Simulation summary

formula, symmetry, method, calculated lowest direct bandgap [eV]
RbYHgS₃, P2₁/m, HSE06, 2.92